Compound, Space group, System, Functional, Remark, Result
SrAl4O7, C2/c, +2% uniaxial strain along [010], PBEsol, -, static εr 8.8
Zn3PI3, "Pm, monoclinic", -, PET-MAD-S 1.6+D3(BJ) (machine-learned potential), without LO-TO splitting, ω_max(Γ) 384 1/cm
MgAgInSe3, "Cm, monoclinic", -, optB86b-vdW, doubtful: it includes the strain energy of another functional's geometry, formation energy from the elements -0.64 eV per atom
VPt, "P4/mmm, tetragonal", -, PET-OMAD-S (machine-learned potential), -, compression modulus 254 GPa
YHfAu2Ge2, P-3m1, -, r2SCAN, doubtful: it relaxed to a cell whose proportions differ from the given one's by over 8%, formation energy from the elements -0.64 eV per atom
monteponite (CdO), -, +1.6% biaxial strain in the (001) plane, LAK, -, elastic strain energy 3.422 meV per atom; avg. in-plane stress (+ = tension) 2.721 GPa
IrLiIn2, "Fm-3m, cubic", on the lattice of IrRhIn2, PBEsol+SOC, -, calculated band gap Eg 0.00 eV
Sn2MnTe4, C2/m, -, MACE-MPA-0 (machine-learned potential), -, formation energy from the elements -0.22 eV per atom